Calculated properties

Ga3Sr3Ge2SbO14 (space group P321) was studied in DFT (r2SCAN) (remark: without LO-TO splitting), where its top zone-centre optical mode equals 834 cm⁻¹.